Computed values

| Formula | System | Functional | Remark | Result |
|---|---|---|---|---|
| one Ni adatom on free-standing monolayer h-BN carrying a single Stone-Wales defect | - | r²SCAN+rVV10 | this method missed its lab check; the atom heals the defect | energy relative to the free atom (at the transition state for passing through) -0.48 eV; energy relative to bulk Ni (at the transition state for passing through) 4.37 eV; energy relative to an adatom on the pristine sheet (at the transition state for passing through) 0.18 eV |
| isolated H atom on a freestanding graphene monolayer with a single C vacancy defect | - | HSE06-D3(BJ) on r²SCAN+rVV10 geometries | r2SCAN+rVV10 missed the one such barrier measured; partly strain, at r2SCAN+rVV10's lattice constant | energy relative to the free atom (at the transition state for passing through) -3.83 eV; energy relative to ½ H2 (at the transition state for passing through) -1.57 eV; energy relative to an adatom on the pristine sheet (at the transition state for passing through) -3.05 eV |
| single Mn atom on freestanding 1T-PtSe2 monolayer with one Se vacancy in the top Se layer | - | r²SCAN+rVV10 | this method missed its lab check; the top is a crossing of two electronic states | energy relative to the free atom (at the transition state for passing through) -2.39 eV; energy relative to bulk Mn (at the transition state for passing through) 1.07 eV; energy relative to an adatom on the pristine sheet (at the transition state for passing through) -0.32 eV |
| single Cu atom on freestanding 1H-WSe2 monolayer with one Se vacancy in the top Se layer | - | rev-vdW-DF2 on r²SCAN+rVV10 geometries | the same calculation in r2SCAN+rVV10 missed its lab check; the path crosses beside the opening | energy relative to the free atom (at the transition state for passing through) 0.82 eV; energy relative to an adatom on the pristine sheet (at the transition state for passing through) 1.81 eV |
| single Ga atom on freestanding 1H-TaS2 monolayer with one S vacancy in the top S layer | - | RPBE on rev-vdW-DF2 geometries | the same calculation in r2SCAN+rVV10 missed its lab check | energy relative to the free atom (at the transition state for passing through) 1.44 eV; energy relative to an adatom on the pristine sheet (at the transition state for passing through) 4.12 eV |
| one F atom on free-standing monolayer 1H-MoS2 with O in place of one S of the upper face | - | rev-vdW-DF2 on r²SCAN+rVV10 geometries | r2SCAN+rVV10 missed the one such barrier measured; partly strain, at r2SCAN+rVV10's lattice constant | energy relative to the free atom (at the transition state for passing through) 1.31 eV; energy relative to ½ F2 (at the transition state for passing through) 2.49 eV |
| lone Si atom on a substrate-free monolayer of hexagonal BN with one vacant N site | the relaxed defect's two sides differ, and one is called the upper | RPBE-D3(0) on r²SCAN+rVV10 geometries | r2SCAN+rVV10 missed the one such barrier measured; partly strain, at r2SCAN+rVV10's lattice constant | energy relative to the free atom (at the transition state for passing through) -1.47 eV; energy relative to an adatom on the pristine sheet (at the transition state for passing through) -0.81 eV |
| single K atom on freestanding 1T-PtSe2 monolayer with one Se vacancy in the top Se layer | - | RPBE on r²SCAN+rVV10 geometries | the same calculation in r2SCAN+rVV10 missed its lab check; may not be converged | energy relative to the free atom (at the transition state for passing through) 1.82 eV; energy relative to an adatom on the pristine sheet (at the transition state for passing through) 3.25 eV |
| isolated Zr atom on substrate-free 1H-MoS2 single layer with two side-by-side through-thickness S divacancies | - | r²SCAN+rVV10 | this method missed its lab check | energy relative to the free atom (at the transition state for passing through) -4.40 eV; energy relative to bulk Zr (at the transition state for passing through) 1.56 eV; energy relative to an adatom on the pristine sheet (at the transition state for passing through) -1.44 eV |
| single V atom on a freestanding h-BN sheet, one layer thick, with one N atom removed | - | rev-vdW-DF2 on r²SCAN+rVV10 geometries | the same calculation in r2SCAN+rVV10 missed its lab check; the top is a crossing of two electronic states | energy relative to the free atom (at the transition state for passing through) -1.34 eV; energy relative to an adatom on the pristine sheet (at the transition state for passing through) -0.57 eV |
| single Li atom on free-standing ML 1T-HfS2 with a top-bottom S vacancy pair at the shortest possible separation | - | r²SCAN+rVV10 | this method missed its lab check | energy relative to the free atom (at the transition state for passing through) -0.52 eV; energy relative to bulk Li (at the transition state for passing through) 1.10 eV; energy relative to an adatom on the pristine sheet (at the transition state for passing through) 2.31 eV |
| single Al atom on freestanding pristine monolayer 1T-HfS2 | - | rev-vdW-DF2 on r²SCAN+rVV10 geometries | the same calculation in r2SCAN+rVV10 missed its lab check; may not be converged | energy relative to the free atom (at the transition state for passing through) 0.93 eV |